First-principles data

r2SCAN-D4//ωB97X-D3(BJ) predicts that the reactant complex of the gas-phase reaction HfCpCl3 + Si(O)(OSiH3)2 → Hf(OSiCl(OSiH3)2)CpCl2 (singlet; second reactant: a molecular model of a silanone, which is an Si=O; surface modeled: silica) (remark: not checked against measurements) has an enthalpy at 298 K with respect to the infinitely separated reactants of -89.9 kJ mol⁻¹.
PW6B95-D3(BJ)//ωB97X-D3(BJ) gives the product complex of the gas-phase ligand exchange NbCl5 + Al(N(CH3)2)3 → Nb(N(CH3)2)Cl4 + Al(N(CH3)2)2Cl (singlet) (remark: not checked against measurements) an enthalpy at 298 K with respect to the infinitely separated reactants of -162.9 kJ mol⁻¹.
ωB97M-V//ωB97X-D3(BJ) predicts that the pre-reactive complex for HfI4 + SiH3NHSiH3 → Hf(N(SiH3)2)I3 + HI (gas phase) (singlet; second reactant: a molecular model of an imide bridge; surface modeled: silicon nitride) (remark: not checked against measurements) has an enthalpy at 298 K with respect to the infinitely separated reactants of -57.7 kJ mol⁻¹.
ωB97M-V//ωB97X-D3(BJ) predicts that the exit-channel complex of the gas-phase MoOF4 + SiH4 → MoO(SiH3)F3 + HF silylation (singlet state) (remark: not checked against measurements) has an enthalpy at 298 K with respect to the infinitely separated reactants of 64.3 kJ mol⁻¹.
PBE0-D3(BJ)//ωB97X-D3(BJ) gives the entrance-channel complex for gas-phase formation of Zr(SiCl3)Cl3 from ZrCl4 and SiCl2 by insertion (singlet state) (remark: not checked against measurements) an enthalpy at 298 K with respect to the infinitely separated reactants of -69.8 kJ mol⁻¹.
ωB97M-V//ωB97X-D3(BJ) gives the reactant complex of the gas-phase reaction MoO2Br2 + Si(OH)2(OSiH3)2 → MoO2(OSi(OH)(OSiH3)2)Br + HBr (singlet; second reactant: a molecular model of a geminal silanol; surface modeled: silica) (remark: not checked against measurements) an enthalpy at 298 K with respect to the infinitely separated reactants of -45.0 kJ mol⁻¹.
PW6B95-D3(BJ)//ωB97X-D3(BJ) gives the reactant complex (RC) of the protolysis MoF6(g) + N2H4(g) → Mo(NH2NH)F5(g) + HF(g) (singlet state) (remark: not checked against measurements) an enthalpy at 298 K with respect to the infinitely separated reactants of -83.7 kJ mol⁻¹.
r2SCAN-D4//ωB97X-D3(BJ) predicts that an intermediate in the gas-phase ligand-exchange reaction SiF4 + Al(CH3)2Cl → SiClF3 + Al(CH3)2F (singlet state, old and new bonds both present) (remark: not checked against measurements) has an enthalpy at 298 K with respect to the infinitely separated reactants of 6.7 kJ mol⁻¹.
r2SCAN-D4//ωB97X-D3(BJ) predicts that an intermediate complex in the gas-phase oxidative addition reaction of Co(CO)2(NO) with Si2H6 yielding Co(SiH3)2(CO)2(NO) (singlet state, old and new bonds both present) (remark: not checked against measurements; spin-contaminated) has an enthalpy at 298 K with respect to the infinitely separated reactants of -100.6 kJ mol⁻¹.
PBE0-D3(BJ)//ωB97X-D3(BJ) gives the reactant complex of the gas-phase protolysis CuCl + (CH3)2NNH2 → Cu(CH3N(CH3)NH) + HCl (singlet state) (remark: not checked against measurements) an enthalpy at 298 K with respect to the infinitely separated reactants of -165.8 kJ mol⁻¹.
r2SCAN-D4//ωB97X-D3(BJ) predicts that an intermediate in the gas-phase ligand-exchange reaction RhCl(PF3)2 + AlH3 → RhH(PF3)2 + AlH2Cl (singlet state, old and new bonds both present) (remark: not checked against measurements) has an enthalpy at 298 K with respect to the infinitely separated reactants of -239.7 kJ mol⁻¹.
ωB97M-V//ωB97X-D3(BJ) gives the reactant complex (RC) of the protolysis BCl3(g) + H2O2(g) → BCl2OOH(g) + HCl(g) (singlet state) (remark: not checked against measurements) an enthalpy at 298 K with respect to the infinitely separated reactants of -30.6 kJ mol⁻¹.
PW6B95-D3(BJ)//ωB97X-D3(BJ) gives the product complex of the gas-phase ligand exchange SiF4 + AlH(CH3)2 → SiHF3 + Al(CH3)2F (singlet) (remark: not checked against measurements) an enthalpy at 298 K with respect to the infinitely separated reactants of -93.7 kJ mol⁻¹.
ωB97M-V//ωB97X-D3(BJ) predicts that the reactant complex of the gas-phase ligand exchange Ir(MeCp)(cod) + AlH3 → IrH(cod) + AlH2(MeCp) (singlet; cod: 1,5-cyclooctadiene) (remark: not checked against measurements) has an enthalpy at 298 K with respect to the infinitely separated reactants of -70.1 kJ mol⁻¹.
r2SCAN-D4//ωB97X-D3(BJ) gives the product complex of the gas-phase ligand exchange SiH3N(CH3)2 + Zn(C2H5)2 → SiH2(CH2CH3)(N(CH3)2) + ZnH(C2H5) (singlet state) (remark: not checked against measurements) an enthalpy at 298 K with respect to the infinitely separated reactants of -71.9 kJ mol⁻¹.
ωB97M-V//ωB97X-D3(BJ) gives an intermediate in the gas-phase ligand-exchange reaction TiI4 + AlCl3 → TiClI3 + AlCl2I (singlet state, old and new bonds both present) (remark: not checked against measurements) an enthalpy at 298 K with respect to the infinitely separated reactants of -47.1 kJ mol⁻¹.
r2SCAN-D4//ωB97X-D3(BJ) predicts that the product complex for the gas-phase ligand-exchange reaction SnCl2 + AlH3 → SnHCl + AlH2Cl (singlet state) (remark: not checked against measurements) has an enthalpy at 298 K with respect to the infinitely separated reactants of -168.5 kJ mol⁻¹.
ωB97M-V//ωB97X-D3(BJ) gives the reactant complex of the gas-phase reaction MoOF4 + Si(NH2)4 → MoO(NHSi(NH2)3)F3 + HF (singlet; second reactant: a molecular model of an amino group; surface modeled: silicon nitride) (remark: not checked against measurements) an enthalpy at 298 K with respect to the infinitely separated reactants of -99.0 kJ mol⁻¹.
PBE0-D3(BJ)//ωB97X-D3(BJ) gives the reactant complex of the gas-phase protolysis MoO2Br2 + (CH3)2NNH2 → MoO2(CH3N(CH3)NH)Br + HBr (singlet state) (remark: not checked against measurements) an enthalpy at 298 K with respect to the infinitely separated reactants of -80.9 kJ mol⁻¹.
PBE0-D3(BJ)//ωB97X-D3(BJ) gives the pre-reaction complex for the gas-phase abstraction reaction SiH4 + O → SiH3 + OH (triplet state) (remark: not checked against measurements) an enthalpy at 298 K with respect to the infinitely separated reactants of -2.1 kJ mol⁻¹.
PBE0-D3(BJ)//ωB97X-D3(BJ) predicts that the product complex of the gas-phase protolysis Mo(N(CH3)2)4 + CH3OH → Mo(N(CH3)2)3(CH3O) + HN(CH3)2 (singlet state) (remark: not checked against measurements) has an enthalpy at 298 K with respect to the infinitely separated reactants of -43.3 kJ mol⁻¹.
PW6B95-D3(BJ)//ωB97X-D3(BJ) predicts that the pre-reactive complex in the gas-phase reaction of MoO2Cl2 with C6H5OH to give MoO2(OC6H5)Cl and HCl (singlet; second reactant: a molecular model of a phenolic hydroxyl; surface modeled: an oxidised carbon mask, or a resist) (remark: not checked against measurements) has an enthalpy at 298 K with respect to the infinitely separated reactants of -30.2 kJ mol⁻¹.
r2SCAN-D4//ωB97X-D3(BJ) predicts that an intermediate of the gas-phase ligand exchange Pt(MeCp)(CH3)3 + Al(CH3)3 → Pt(CH3)4 + Al(MeCp)(CH3)2 (singlet state, old and new bonds both present) (remark: not checked against measurements) has an enthalpy at 298 K with respect to the infinitely separated reactants of -31.9 kJ mol⁻¹.
ωB97M-V//ωB97X-D3(BJ) predicts that the pre-reaction complex of the gas-phase addition WOF4 + CH3OH → W(CH3O)(OH)F4 (singlet state) (remark: not checked against measurements) has an enthalpy at 298 K with respect to the infinitely separated reactants of -45.4 kJ mol⁻¹.